- Ca2In8Ga (P4/mmm), neutral In vacancy (site 2 of 3), 33-atom cell, from the pure elements: HSE (remark: doubtful: it includes the strain energy of another functional's geometry) formation energy E_f 0.79 eV
- AlLa2Si (Pmc2_1, No. 26), neutral aluminum vacancy, 32-atom cell, from the pure elements: HSE (remark: doubtful: it includes the strain energy of another functional's geometry) formation energy E_f 1.88 eV
- SnSi2 (P2/m), neutral Si-on-Sn antisite (next to 2 Si and 2 Sn), 24-atom cell, Sn-rich: r²SCAN formation energy E_f -0.44 eV
- SrMg2YAu4 (R-3m), neutral Mg vacancy, 32-atom cell, from the pure elements: PET-OMAD-S (machine-learned potential) formation energy E_f 1.40 eV
- In5As2Sb3 (Cm), neutral H interstitial, 30-atom cell, from the pure elements: GGA-PBEsol (remark: doubtful) formation energy E_f 1.09 eV
- Zn3PtSc3Si2 (P31m, No. 157), neutral xenon at an interstitial site, 27-atom cell, from the pure elements: N12 (remark: doubtful) formation energy E_f 10.39 eV
- Al3CuNiPt3 (R3, No. 146), neutral aluminum vacancy, 32-atom cell, from the pure elements: HSE (remark: doubtful: it includes the strain energy of another functional's geometry) formation energy E_f 3.01 eV
- Zn8SSeTe6 (Pmm2, No. 25), neutral zinc vacancy (next to 1 S, 1 Se and 2 Te), 32-atom cell, from the pure elements: r²SCAN (remark: doubtful) formation energy E_f 2.48 eV
- In7Pd2Sc (I4/mmm, No. 139), neutral carbon at an interstitial site, 30-atom cell, from the pure elements: r2SCAN+D3(BJ)-ATM (remark: doubtful: it includes the strain energy of another functional's geometry) formation energy E_f 1.75 eV
- Sn3PbTe4 (Cmmm, No. 65), neutral tellurium-on-tin antisite defect (site 2 of 2), 32-atom cell, from the pure elements: r2SCAN+SOC (remark: doubtful: it includes the strain energy of another functional's geometry) formation energy E_f 1.34 eV
- GaInNAs (Pmm2, No. 25), neutral gallium vacancy, 32-atom cell, from the pure elements: vdW-DF-cx (remark: doubtful: it includes the strain energy of another functional's geometry) formation energy E_f 1.28 eV
- Hf8C5N3 (R-3m, No. 166), neutral carbon vacancy (site 2 of 3), 32-atom cell, from the pure elements: r²SCAN formation energy E_f 2.15 eV
- Zr3Mn8Ga (P3m1), neutral Zr vacancy (next to 12 Mn and 4 Zr), 36-atom cell, from the pure elements: PET-OMat-S (machine-learned potential) formation energy E_f 3.25 eV
- strontium orthogermanate (Sr2GeO4) (I4/mmm, No. 139), neutral hydrogen at an interstitial site, 35-atom cell, from the pure elements: GGA-PBEsol formation energy E_f 1.83 eV
- Zn3Zr2 (P4/mbm, No. 127), neutral zirconium vacancy, 30-atom cell, Zr-rich: HSE (remark: doubtful: it includes the strain energy of another functional's geometry) formation energy E_f 3.65 eV
- InZr4C2Se (P-6m2, No. 187), neutral indium vacancy, 32-atom cell, from the pure elements: HSE (remark: doubtful: it includes the strain energy of another functional's geometry) formation energy E_f 3.00 eV